1. monoclinic HfO2 (space group P21/c), Lu on Hf's site next to interstitial Li, charge +1, spin 1/2, about C1 symmetry, nucleus: O with 3 Hf at 2.06 to 2.14 Å, 2.65 Å from the atom with the most spin: HSE06 ¹⁷O isotropic hyperfine coupling constant -6.52 MHz, axial component of the ¹⁷O hyperfine tensor, (A∥ − A_iso)/2 -9.70 MHz, ¹⁷O quadrupole coupling constant 0.78 MHz, asymmetry of the EFG tensor 0.67, Voronoi spin population of the atom 0.054 electrons, site-projected net spin of s character (PAW sphere) 0.001 electrons
2. disilicon dinitride oxide (space group #36), fluorine-phosphorus pair (F_O–P_Si), charge -1, spin 1/2, about C1 symmetry, nucleus: O with 2 Si at 1.59 to 1.62 Å, 2.84 Å from the atom with the most spin: PBEsol on HSE06 geometries (remark: this charge is never the stable one) ¹⁷O isotropic hyperfine coupling constant -24.4 MHz, axial component of the ¹⁷O hyperfine tensor, (A∥ − A_iso)/2 -6.29 MHz, ¹⁷O quadrupole coupling constant -5.05 MHz, Voronoi spin population of the atom 0.051 electrons